Calculated properties

AlCrHf (space group Imma, orthorhombic) by r²SCAN => worst-axis ρ_0λ 22.9 ×10⁻¹⁶ Ω m²
C8H12N2O3 (space group P21, monoclinic) by HSE06 => computed min. direct gap 6.15 eV, computed band gap in the presence of spin-orbit coupling 6.10 eV